DFT results

When Zn(acac)2 on an unpassivated Cu(111) surface (0.67 intact molecules per nm²) is calculated with rev-vdW-DF2, the minimum Zn-Cu distance between adsorbate Zn and surface Cu is 2.58 Å.